Computed values

r²SCAN run on Y3Cu3Sb4 [I-43d] finished: ρ = 7.16 g/cm^3, E_compound − E_competing phases = 8 meV/atom, cohesive energy (E_coh) = 4.25 eV per atom